According to r2SCAN+rVV10, Mg4B3H4O6F in P2, No. 3 has an average volume per atom of 13.3 Å^3/atom.
At the r²SCAN level, Mn3Te4 in P-43m shows an average volume per atom of 32.5 Å^3/atom.